Computed values

According to hybrid DFT (HSE06), Cl on O's site next to Zn on Al's site in alpha-Al2O3 (R-3c) (charge +1, spin 1/2, about C1 symmetry) has a sum of Al atomic spin populations of -0.02 electrons, a sum of Cl atomic spin populations of 0.01 electrons, a sum of O atomic spin populations of 1.01 electrons and a sum of Zn atomic spin populations of 0.00 electrons.
At the r²SCAN on HSE06 geometries level, oxygen at the nitrogen position adjacent to oxygen at the nitrogen position in aluminum nitride (spin-1/2 center with charge -1 and roughly C1 symmetry) (remark: this charge is never the stable one) shows a sum of Al atomic spin populations of 0.67 electrons, a sum of N atomic spin populations of 0.30 electrons and a sum of O atomic spin populations of 0.03 electrons.